According to r²SCAN, Ti2Cu2Zn (Cmmm) has an ε_2^inter(3 eV) of 12 and an ε_2^inter(5 eV) of 10.
At the r²SCAN level, CaIrInGa (Cmc21) shows an unsigned quadrupole coupling constant (QCC) of In of 184 MHz, a maximum indium nuclear quadrupole resonance (NQR) frequency of 30.7 MHz, a main component V_zz of the EFG tensor at Ga of 8.44 ×10²¹ V/m², a η_Q(Ga) of 0.03, an unsigned quadrupole coupling constant (QCC) of Ga of 34.9 MHz and a maximum gallium nuclear quadrupole resonance (NQR) frequency of 17.5 MHz.
According to r²SCAN, Ru2NbAl (P4/mmm) has a spectral extent of optical hyperbolicity of 0.00 eV and a ⟨ε_2^inter⟩ (800–2500 nm) of 20.
At the r²SCAN level, Ga4Co2Zr3 (C2/m) shows a magnetic moment of 0.00 μB per atom.
At the r2SCAN+rVV10 level, C8H17N3O4 (P21) shows an a-axis hole effective mass of 2.3 m₀ and a m_h* along b of 5.7 m₀.
At the r²SCAN level, SiO2 (P6322) shows an average Bader charge of Si of 3.37 e and an average Bader charge of O of -1.69 e.
At the r²SCAN level, Ru4ThY3 (R-3m) shows an yttrium 4d occupation number per atom of 2.0, a DOS-weighted average of E − E_F over occupied Y 4d states of -2.01 eV, a thorium 6d occupation number per atom of 2.8, a DOS-weighted average of E − E_F over occupied Th 6d states of -2.49 eV, a thorium 5f occupation number per atom of 0.7 and a DOS-weighted average of E − E_F over occupied Th 5f states of -1.55 eV.
At the r²SCAN level, NbAl3Ca3Si2O14 (P321) shows a main component V_zz of the EFG tensor at Si of -2.65 ×10²¹ V/m² and a η_Q(Si) of 0.00.
According to r2SCAN+rVV10 shifted to the HSE06 gap, Rb3SbH2 (P-1) has a refractive index along the a axis at 589 nm of 2.20, a refractive index along the c axis at 589 nm of 2.34 and a RI at 589 nm (⊥ ac plane) of 2.44.
According to r²SCAN, MgPt5Te (P4/mmm) has a formation energy per atom of -0.44 eV per atom.
At the r²SCAN level, BiAu2Ca (Fm-3m) shows a G-modulus of 10.4 GPa, an E-modulus of 29.9 GPa, a transverse contraction ratio of 0.43, a D_calc of 11.6 g/cm^3, a bulk modulus (K) of 71.7 GPa and a universal elastic anisotropy index of 8.9.
According to r2SCAN+U+rVV10, CrH2Br6 (C2/c) has an average Bader volume of Cr of 10.0 Å3, an average Bader volume of H of 5.6 Å3 and an average Bader volume of Br of 35.8 Å3.
At the r2SCAN+U level, WNb2O6 (P42/mnm) shows a m_h* (ab plane) of 1.8 m₀ and a hole eff. mass (c direction) of 1.1 m₀.
According to r2SCAN+rVV10, Cs2CaYbBi2 (P-4m2) has a formation energy per atom of -0.88 eV per atom.
At the r²SCAN level, In3La (I4/mmm) shows an ε_2^inter(0.5 eV) of 102, an ε_2^inter(0.75 eV) of 61, an ε_2^inter(1 eV) of 45, an ε_2^inter(1.25 eV) of 36, an ε_2^inter(1.5 eV) of 38 and an ε_2^inter(2 eV) of 24.
According to r²SCAN, SnAuLa2 (Amm2) (remark: metallic, and in good metals electrons carry most of the heat) has a ratio of bulk modulus to shear modulus of 2.44, a longitudinal wave speed c_L of 3.39 km s⁻¹, a shear-wave speed c_s of 1.75 km s⁻¹, an average speed of sound of 1.95 km s⁻¹, a Debye temperature T_D of 186 K and a κ_L,min of 0.39 W m⁻¹ K⁻¹.